DFT results

DFT (r2SCAN) predicts that the (112̄0) surface plane of trigonal IrNaS₂ [P3̄m1] (thickness t = 5.4 Å) has a work function φ of 4.51 eV.
r2SCAN+SOC predicts that the (1 1 0) surface plane of tetragonal Au₂BaInSn [P4/nmm] (thickness t = 9.8 Å) (remark: doubtful: it includes the strain energy of another functional's geometry) has an E_surf of 0.64 J m⁻².